| crystal | system | theory | remark | result |
|---|---|---|---|---|
| an isolated pair of neutral Co and Lu atoms | lowest electronic state found, relative to the separate atoms | scalar-relativistic MP2 | not checked against measurements; less sure, as one determinant describes the pair poorly; far from CCSD(T), as second order isn't enough | pair potential V(r) at r = 1.2 Å 36.67 eV; pair potential V(r) at r = 1.3 Å 18.42 eV; pair potential V(r) at r = 1.4 Å 7.389 eV; pair potential V(r) at r = 1.5 Å 1.132 eV |
| isolated system of one neutral indium atom and one neutral hafnium atom | lowest-energy electronic solution found, vs. two non-interacting atoms | scalar-relativistic CCSD(T) | not checked against measurements; lacks spin-orbit coupling, which matters here | pair potential V(r) at r = 1.1 Å 169.7 eV; pair potential V(r) at r = 1.2 Å 111.9 eV; pair potential V(r) at r = 1.3 Å 74.70 eV; pair potential V(r) at r = 1.4 Å 50.42 eV; pair potential V(r) at r = 1.5 Å 34.29 eV; pair potential V(r) at r = 1.6 Å 23.13 eV |
| isolated system of one neutral yttrium atom and one neutral zirconium atom | lowest-energy electronic solution found, vs. two non-interacting atoms | scalar-relativistic MP2 | not checked against measurements | pair potential V(r) at r = 1 Å 201.4 eV; pair potential V(r) at r = 1.1 Å 130.8 eV; pair potential V(r) at r = 1.2 Å 84.71 eV; pair potential V(r) at r = 1.3 Å 54.86 eV; pair potential V(r) at r = 1.4 Å 35.06 eV; pair potential V(r) at r = 1.5 Å 21.88 eV |
| isolated system of one neutral argon atom and one neutral osmium atom | lowest-energy electronic solution found, vs. two non-interacting atoms | scalar-relativistic Hartree-Fock | not checked against measurements; lacks spin-orbit coupling, which matters here | pair potential V(r) at r = 1.6 Å 14.48 eV; pair potential V(r) at r = 1.8 Å 7.181 eV; pair potential V(r) at r = 2 Å 3.789 eV; pair potential V(r) at r = 2.2 Å 2.183 eV; pair potential V(r) at r = 2.4 Å 1.370 eV; pair potential V(r) at r = 2.6 Å 0.902 eV |
| an isolated pair of neutral Mg and Ca atoms | lowest electronic state found, relative to the separate atoms | scalar-relativistic r²SCAN | not checked against measurements | pair potential V(r) at r = 0.125 Å 11913.5 eV; pair potential V(r) at r = 0.15 Å 8688.2 eV; pair potential V(r) at r = 0.2 Å 5009.6 eV; pair potential V(r) at r = 0.25 Å 3141.7 eV; pair potential V(r) at r = 0.3 Å 2122.0 eV; pair potential V(r) at r = 0.35 Å 1525.0 eV |
| isolated system of one neutral lithium atom and one neutral strontium atom | lowest-energy electronic solution found, vs. two non-interacting atoms | scalar-relativistic CCSD(T) | not checked against measurements | pair potential V(r) at r = 2 Å 2.509 eV; pair potential V(r) at r = 2.2 Å 1.728 eV; pair potential V(r) at r = 2.4 Å 1.151 eV; pair potential V(r) at r = 2.6 Å 0.580 eV; pair potential V(r) at r = 2.8 Å 0.197 eV; pair potential V(r) at r = 3 Å -0.040 eV |
| isolated system of one neutral argon atom and one neutral zinc atom | lowest-energy electronic solution found, vs. two non-interacting atoms | scalar-relativistic Hartree-Fock | not checked against measurements | pair potential V(r) at r = 1.8 Å 4.955 eV; pair potential V(r) at r = 2 Å 2.880 eV; pair potential V(r) at r = 2.2 Å 1.775 eV; pair potential V(r) at r = 2.4 Å 1.128 eV; pair potential V(r) at r = 2.6 Å 0.725 eV; pair potential V(r) at r = 2.8 Å 0.465 eV |
| isolated system of one neutral beryllium atom and one neutral antimony atom | lowest-energy electronic solution found, vs. two non-interacting atoms | scalar-relativistic Hartree-Fock | not checked against measurements | pair potential V(r) at r = 0.125 Å 9324.5 eV; pair potential V(r) at r = 0.15 Å 6809.1 eV; pair potential V(r) at r = 0.2 Å 4039.5 eV; pair potential V(r) at r = 0.25 Å 2559.8 eV; pair potential V(r) at r = 0.3 Å 1690.5 eV; pair potential V(r) at r = 0.35 Å 1164.6 eV |